Computed values

PBE gives cubic Al₄AsP₃ in P4̄3m a lowest zone-center optical phonon frequency (negative if imaginary) of 120.5 cm^-1 and a mean high-frequency relative permittivity of 8.456.

PBE gives Rb2PbSnI6 in P4/mmm (on the lattice of Cs2PbSnI6) a lowest zone-center optical phonon frequency (negative if imaginary) of -40.58 cm^-1.

PET-OMat-S (machine-learned potential) predicts that NbMoN2 in P-6 has a lowest zone-center optical phonon frequency (negative if imaginary) of 142.5 cm^-1.

PBEsol gives trigonal potassium zinc lanthanum hydride KZnLaH₆ in P3m1 (applied [0001]–[11̄00] shear of +1.5%) a lowest zone-center optical phonon frequency (negative if imaginary) of 116.6 cm^-1 and a mean high-frequency relative permittivity of 6.946.

spline MEAM (force field) gives R8 Si in R3̄ (under biaxial strain of +1% in the (0001) plane, other dimensions fixed) (remark: doubtful: this method may have relaxed the cell to another structure than the given one) a lowest zone-center optical phonon frequency (negative if imaginary) of -72.36 cm^-1.

revPBE+D3(BJ) predicts that tetragonal AuIn intermetallic in P4/mmm (uniaxial strain ε = +2% along [001]) has a lowest zone-center optical phonon frequency (negative if imaginary) of 73.94 cm^-1.

PBEsol+D3(BJ) predicts that tetragonal calcium zinc phosphide Ca₂ZnP₂ in I4/mmm has a lowest zone-center optical phonon frequency (negative if imaginary) of 44.57 cm^-1.

PBE predicts that rhombohedral ZnSiO₃ in R32 has a lowest zone-center optical phonon frequency (negative if imaginary) of 76.17 cm^-1.

vdW-DF-C09 predicts that hexagonal SiGeC₂ in P6̄m2 has a lowest zone-center optical phonon frequency (negative if imaginary) of 49.20 cm^-1.

MACE-MPA-0 (machine-learned potential) gives BaSrGe2O6 in P4/mmm a lowest zone-center optical phonon frequency (negative if imaginary) of 117.5 cm^-1.

rev-vdW-DF2 predicts that 2H-Ge (uniaxial strain ε = +1% along [112̄0]) has a lowest zone-center optical phonon frequency (negative if imaginary) of 47.27 cm^-1.

PBE+D4 gives rhombohedral As₂SeTe₂ in R3m a lowest zone-center optical phonon frequency (negative if imaginary) of 40.09 cm^-1.